Simulation summary

When an antiparallel bilayer of HfSe2 on GaSe sliding from AbbA BaC to AbbA CbA stacking (atomic planes listed from the bottom, A/B/C for anions, layers strained to share one in-plane unit cell) is calculated with LDA (remark: not checked against measurements), the peak interlayer shear stress (out of AbbA CbA stacking) is 506 MPa. We ran r2SCAN+rVV10 on the parallel HfS2 (top)/GaS (bottom) heterobilayer switched from AbbA BcA to AbbA CaB stacking by interlayer sliding (atomic planes listed from the bottom, A/B/C for anions, layers strained to share one in-plane unit cell) (remark: not checked against measurements; the shear stress is rough) and found that its peak interlayer shear stress (out of AbbA BcA stacking) is 349 MPa. We ran LDA on a bilayer of H-WSTe (S-W-Te from the bottom) on WSe2 sliding from AbA BaB to AbA CbC stacking (atomic planes listed from the bottom, A/B/C for anions, layers strained to share one in-plane unit cell) (remark: not checked against measurements) and found that its peak interlayer shear stress on sliding from AbA BaB stacking is 628 MPa. When a bilayer of H-MoSTe (S-Mo-Te from the bottom) on MoSe2 sliding from AbA BcB to AbA CaC stacking (sites lettered from the bottom, anions in capitals, strained to a common lattice) is calculated with LDA (remark: not checked against measurements), the peak interlayer shear stress (out of AbA BcB stacking) is 805 MPa. When an antiparallel bilayer of SnSe2 on GaSe sliding from AbbA BaC to AbbA CbA stacking (atomic planes listed from the bottom, A/B/C for anions, layers strained to share one in-plane unit cell) is calculated with LDA (remark: not checked against measurements), the peak interlayer shear stress (out of AbbA CbA stacking) is 424 MPa. We ran r2SCAN+rVV10 on parallel-aligned bilayer H-MoTe2 during the sliding transition from AbA-BcB to AbA-CaC (anion sites in capitals, lowest plane first, at a biaxial strain of +2%) (remark: not checked against measurements) and found that its critical shear stress for interlayer sliding is 446 MPa, its 2D elastic tensor component C11 of one layer is 78.7 N/m and its 2D elastic tensor component C12 of one layer is 19.2 N/m. We ran LDA on an antiparallel two-layer stack whose upper PtS2 layer glides over the lower HfS2 layer from AbC AcB to AbC BaC stacking order (atomic planes listed from the bottom, A/B/C for anions, layers strained to share one in-plane unit cell) (remark: not checked against measurements) and found that its peak interlayer shear stress (out of AbC AcB stacking) is 458 MPa. We ran r2SCAN+rVV10 on an antiparallel HfSe2 bilayer undergoing an interlayer translation from the AbC AcB to the AbC BaC registry (anion sites in capitals, lowest plane first, at a biaxial strain of +4%) (remark: not checked against measurements) and found that its critical shear stress for interlayer sliding is 239 MPa, its 2D elastic tensor component C11 of one layer is 61.7 N/m and its 2D elastic tensor component C12 of one layer is 6.8 N/m. When a parallel bilayer of WS2 on MoS2 sliding from AbA BcB to AbA CaC stacking (atomic planes listed from the bottom, A/B/C for anions, layers strained to share one in-plane unit cell) is calculated with LDA (remark: not checked against measurements), the peak interlayer shear stress on sliding from AbA CaC stacking is 643 MPa. When an antiparallel bilayer of HfS2 sliding from AbC AcB to AbC BaC stacking (at +4% biaxial strain, sites lettered from the bottom, anions in capitals) is calculated with r2SCAN+rVV10 (remark: not checked against measurements), the critical shear stress for interlayer sliding is 246 MPa, the 2D elastic tensor component C11 of one layer is 71.2 N/m and the 2D elastic tensor component C12 of one layer is 7.5 N/m. We ran optB86b-vdW on an α-In2Se3 homobilayer (both tetrahedrally coordinated sides at the interface) switching from AcBbA BcCaB to AcBbA CaAbC by interlayer sliding (P = 1 GPa along the layer normal, ABC notation starting at the bottom, uppercase for anion sites) (remark: not checked against measurements; a layer's own planes slip at some shifts, so it may keep its form only by symmetry; sensitive to the choice of valence shells) and found that its critical shear stress for interlayer sliding is 510 MPa. We ran LDA on a bilayer of H-MoSTe (S-Mo-Te from the bottom) on WSe2 sliding from AbA BcB to AbA CaC stacking (sites lettered from the bottom, anions in capitals, strained to a common lattice) (remark: not checked against measurements) and found that its peak interlayer shear stress (out of AbA BcB stacking) is 794 MPa.